Q: What does r²SCAN with HSE06 band edges give for a Si interstitial defect in rutile stannic oxide (best-case growth conditions for incorporation, μ_Si = -3.45 eV with the elemental standard state as zero) (remark: a lower state may be missing; an unsure finite-size correction; not checked against measurements)?
A: The formation energy at the VBM for charge state +4 is -6.28 eV, the formation energy at the VBM for charge state +3 is -3.65 eV and the midgap formation energy is -0.58 eV.

Task: estimate the r²SCAN with HSE06 band edges result for a Cl dopant on a N site in c-boron nitride (optimal growth conditions for doping, Cl at -1.49 eV and N at -2.63 eV on a chemical-potential scale where the pure elements are 0) (remark: not converged with the cell's size; not checked against measurements).
Answer: formation energy at the VBM for charge state +1 6.73 eV, formation energy at the VBM for charge state 0 11.91 eV, formation energy at the VBM for charge state -1 17.53 eV and formation energy at the VBM for charge state -2 23.31 eV

Task: estimate the r²SCAN with HSE06 band edges result for a Be dopant on a Ga site in beta-gallium(III) oxide (4i Wyckoff site, 4 O neighbours, mean distance 1.85 Å, most favourable growth conditions, Δμ_Be = -4.85 eV and Δμ_Ga = -3.57 eV relative to the elemental phases) (remark: not checked against measurements).
Answer: formation energy at the VBM for charge state +3 1.98 eV, formation energy at the VBM for charge state +1 1.68 eV, formation energy at the VBM for charge state -1 3.53 eV and midgap formation energy 1.43 eV

Task: estimate the HSE06 result for an In dopant on a Mo site in 2H-molybdenum disulphide (chemical potentials referenced to the elemental phases) (remark: a hybrid suits this metal reservoir poorly; not checked against measurements).
Answer: formation energy at the VBM for charge state -2 6.92 eV

Task: estimate the r²SCAN with HSE06 band edges result for a F interstitial defect in tetragonal PTO in P4mm (best-case growth conditions for incorporation, μ_F = -3.05 eV with the elemental standard state as zero) (remark: a lower state may be missing; not converged with the cell's size; not checked against measurements).
Answer: formation energy at the VBM for charge state +2 1.90 eV

Task: estimate the r²SCAN with HSE06 band edges + a hydrogenic model with r²SCAN's band mass result for a Bi dopant on a Si site in zinc-blende silicon carbide (optimal growth conditions for doping, Bi at 0 eV and Si at -0.59 eV on a chemical-potential scale where the pure elements are 0) (remark: not converged with the cell's size; not checked against measurements).
Answer: formation energy at the VBM for charge state 0 5.51 eV

Q: What does HSE06 give for Ti on Be's site in wurtzite BeO in P63mc (with the pure elements as reservoirs) (remark: a hybrid suits this metal reservoir poorly; not checked against measurements)?
A: The formation energy at the VBM for charge state -4 is 39.03 eV.

Task: estimate the r²SCAN with HSE06 band edges result for a Si dopant on a F site in calcium fluoride in Fm-3m (optimal growth conditions for doping, Si at -0.08 eV and F at -5.8 eV on a chemical-potential scale where the pure elements are 0) (remark: not checked against measurements).
Answer: formation energy at the VBM for charge state +2 -5.77 eV, formation energy at the VBM for charge state +1 -0.04 eV, formation energy at the VBM for charge state 0 6.66 eV, formation energy at the VBM for charge state -1 13.41 eV, formation energy at the VBM for charge state -2 21.16 eV and formation energy at the VBM for charge state -3 29.19 eV

Task: estimate the r²SCAN with HSE06 band edges + a hydrogenic model with r²SCAN's band mass result for Ti on Zn's site in wurtzite ZnO in P63mc (in the growth that favours it most, with chemical potentials relative to the elements of -3.5 eV for Ti and 0 eV for Zn) (remark: not checked against measurements).
Answer: formation energy at the VBM for charge state +1 -1.80 eV and formation energy at the VBM for charge state 0 0.71 eV

Q: What does r²SCAN+rVV10 with HSE06 band edges give for a Ni dopant on a Zn site in cubic zinc telluride (optimal growth conditions for doping, Ni at -0.01 eV and Zn at -0.67 eV on a chemical-potential scale where the pure elements are 0) (remark: not checked against measurements)?
A: The formation energy at the VBM for charge state 0 is 0.69 eV, the formation energy at the VBM for charge state -1 is 1.83 eV, the formation energy at the VBM for charge state -2 is 3.97 eV and the midgap formation energy is 0.67 eV.

Task: estimate the HSE06 result for a Mo dopant on an Y site in yttrium aluminum garnet (Y3Al5O12) (chemical potentials referenced to the elemental phases) (remark: a hybrid suits this metal reservoir poorly; not checked against measurements).
Answer: formation energy at the VBM for charge state -1 12.36 eV

Task: estimate the r²SCAN with HSE06 band edges result for a Zn dopant on a Si site in β-silicon nitride (optimal growth conditions for doping, Zn at -0.19 eV and Si at -1.6 eV on a chemical-potential scale where the pure elements are 0) (remark: the defect may not keep this charge in a larger cell; not checked against measurements).
Answer: formation energy at the VBM for charge state +1 5.20 eV

Q: What does r²SCAN+rVV10 with HSE06 band edges give for a Ru interstitial defect in GeAsSe in Pnna (best-case growth conditions for incorporation, μ_Ru = -1.15 eV with the elemental standard state as zero) (remark: a lower state may be missing; the guest may have taken a host atom's site; not checked against measurements)?
A: The formation energy at the VBM for charge state -2 is 6.58 eV.

Q: What does r²SCAN with HSE06 band edges give for an Er dopant on an Al site in Al3GaP4 in P-43m (ordered alloy, under the most favorable growth conditions for the defect, Δμ_Er = -2.61 eV and Δμ_Al = -0.44 eV relative to the elemental phases) (remark: the guest's 4f shell is frozen; not checked against measurements)?
A: The formation energy at the VBM for charge state 0 is 2.23 eV and the midgap formation energy is 2.23 eV.

Task: estimate the r²SCAN with HSE06 band edges result for a Ge dopant on a Ga site in cubic gallium(III) phosphide (optimal growth conditions for doping, Ge at -0.05 eV and Ga at -1.05 eV on a chemical-potential scale where the pure elements are 0) (remark: not checked against measurements).
Answer: formation energy at the VBM for charge state +1 -0.79 eV, formation energy at the VBM for charge state -1 3.31 eV and midgap formation energy 0.34 eV

Q: What does r²SCAN with HSE06 band edges give for a Ru dopant on an Al site in Al3YN4 in Cm (ordered alloy, lattice site 2a, coordination shell N ×4 at avg. 1.95 Å, best-case growth for forming this defect, Δμ(Ru) = 0 eV, Δμ(Al) = -2.23 eV w.r.t. the pure elements) (remark: the host itself is unstable; the chemical potentials are unsure; an unsure finite-size correction; not checked against measurements)?
A: The formation energy at the VBM for charge state +3 is -0.47 eV.

Q: What does r²SCAN+rVV10 with HSE06 band edges give for a H interstitial defect in In4AsP3 in P-43m (alloy with ordered site occupancies, growth conditions best suited to forming the defect, μ_H − μ_H(elemental) = -0.71 eV) (remark: a lower state may be missing; not checked against measurements)?
A: The formation energy at the VBM for charge state +1 is 0.91 eV, the formation energy at the VBM for charge state -1 is 2.98 eV and the midgap formation energy is 1.48 eV.

Task: estimate the r²SCAN with HSE06 band edges result for a B dopant on a Sc site in Al7ScN8 in Cm (ordered alloy, under the most favorable growth conditions for the defect, Δμ_B = -1.72 eV and Δμ_Sc = -3.33 eV relative to the elemental phases) (remark: the host itself is unstable; the chemical potentials are unsure; not checked against measurements).
Answer: formation energy at the VBM for charge state 0 0.52 eV, formation energy at the VBM for charge state -1 6.14 eV, formation energy at the VBM for charge state -2 12.06 eV and midgap formation energy 0.52 eV

Task: estimate the r²SCAN with HSE06 band edges result for a Na dopant on a Ta site in LiNbO3-type lithium tantalate (optimal growth conditions for doping, Na at -2.69 eV and Ta at -8.51 eV on a chemical-potential scale where the pure elements are 0) (remark: not checked against measurements).
Answer: formation energy at the VBM for charge state +4 1.64 eV, formation energy at the VBM for charge state +3 2.84 eV, formation energy at the VBM for charge state +1 6.07 eV, formation energy at the VBM for charge state 0 7.42 eV, formation energy at the VBM for charge state -1 8.92 eV and formation energy at the VBM for charge state -2 10.60 eV

Q: What does r²SCAN with HSE06 band edges give for interstitial Li in Dy2O3 in Ia-3 (in the growth that favours it most, with chemical potentials relative to the elements of 0 eV for Li) (remark: a lower state may be missing; the guest's 4f shell is frozen; not checked against measurements)?
A: The formation energy at the VBM for charge state +1 is -3.70 eV, the formation energy at the VBM for charge state -1 is 6.79 eV and the midgap formation energy is -0.97 eV.

Task: estimate the r²SCAN with HSE06 band edges result for F on Si's site in β-MoSi2 in P6222 (in the growth that favours it most, with chemical potentials relative to the elements of -4.11 eV for F and -0.49 eV for Si) (remark: an unsure finite-size correction; not checked against measurements).
Answer: formation energy at the VBM for charge state -3 4.05 eV and formation energy at the VBM for charge state -5 5.00 eV

Task: estimate the r²SCAN with HSE06 band edges result for In on Sr's site in cubic SrTiO3 in Pm-3m (in the growth that favours it most, with chemical potentials relative to the elements of -0.02 eV for In and -4.18 eV for Sr) (remark: not checked against measurements).
Answer: formation energy at the VBM for charge state +1 -1.46 eV, formation energy at the VBM for charge state -1 4.32 eV and midgap formation energy 0.21 eV

Q: What does r²SCAN+rVV10 with HSE06 band edges give for an O interstitial defect in trigonal tellurium in P3121 (best-case growth conditions for incorporation, μ_O = -1.68 eV with the elemental standard state as zero) (remark: an unsure finite-size correction; a lower state may be missing; not checked against measurements)?
A: The formation energy at the VBM for charge state 0 is 1.23 eV, the formation energy at the VBM for charge state -2 is 2.80 eV and the midgap formation energy is 1.23 eV.

Q: What does r²SCAN with HSE06 band edges + a polaron self-interaction correction give for a Ga dopant on a Ti site in rutile titania in P42/mnm (optimal growth conditions for doping, Ga at -3.57 eV and Ti at -7.76 eV on a chemical-potential scale where the pure elements are 0) (remark: not checked against measurements)?
A: The formation energy at the VBM for charge state 0 is 1.98 eV.

Task: estimate the HSE06 result for a C interstitial defect in polar orthorhombic zirconium dioxide (chemical potentials referenced to the elemental phases) (remark: a lower state may be missing; not checked against measurements).
Answer: formation energy at the VBM for charge state -2 13.06 eV

Task: estimate the r²SCAN+rVV10 with HSE06 band edges result for interstitial Ar in alpha-GeTe in R3m (in the growth that favours it most, with chemical potentials relative to the elements of 0 eV for Ar) (remark: a lower state may be missing; not checked against measurements).
Answer: formation energy at the VBM for charge state +2 2.98 eV

Task: estimate the r²SCAN with HSE06 band edges result for a N dopant on an O site in HZO in Cmmm (Wyckoff site 4g with 1 Hf and 2 Zr neighbors at an average distance of 2.10 Å, under the growth conditions most favorable to the defect, Δμ_N = -1.03 eV and Δμ_O = -4.13 eV relative to the elemental phases) (remark: an unsure finite-size correction; the host itself is unstable; the chemical potentials are unsure; not checked against measurements).
Answer: formation energy at the VBM for charge state +5 -4.74 eV

Task: estimate the r²SCAN with HSE06 band edges result for a Sc dopant on a Si site in α-quartz silicon dioxide (optimal growth conditions for doping, Sc at -8.22 eV and Si at -6.86 eV on a chemical-potential scale where the pure elements are 0) (remark: not converged with the cell's size; not checked against measurements).
Answer: formation energy at the VBM for charge state +2 2.65 eV, formation energy at the VBM for charge state -1 5.66 eV and midgap formation energy 1.76 eV

Q: What does r²SCAN with HSE06 band edges give for a Li interstitial defect in C-type yttria (best-case growth conditions for incorporation, μ_Li = 0 eV with the elemental standard state as zero) (remark: a lower state may be missing; not checked against measurements)?
A: The formation energy at the VBM for charge state +1 is -3.75 eV and the midgap formation energy is -0.92 eV.

Q: What does r²SCAN with HSE06 band edges give for an As dopant on a Ga site in indium gallium zinc oxide in R3m (optimal growth conditions for doping, As at -1.03 eV and Ga at -3.02 eV on a chemical-potential scale where the pure elements are 0) (remark: not checked against measurements)?
A: The formation energy at the VBM for charge state +2 is -3.13 eV and the midgap formation energy is -0.10 eV.

Task: estimate the HSE06 result for a F dopant on a P site in zinc-blende indium(III) phosphide (chemical potentials referenced to the elemental phases) (remark: not checked against measurements).
Answer: formation energy at the VBM for charge state 0 -1.28 eV

Task: estimate the r²SCAN+rVV10 with HSE06 band edges + a hydrogenic model with r²SCAN's band mass result for a Zr dopant on an In site in zinc-blende indium(III) antimonide in F-43m (optimal growth conditions for doping, Zr at -1.38 eV and In at -0.1 eV on a chemical-potential scale where the pure elements are 0) (remark: an unsure finite-size correction; not checked against measurements).
Answer: formation energy at the VBM for charge state 0 1.86 eV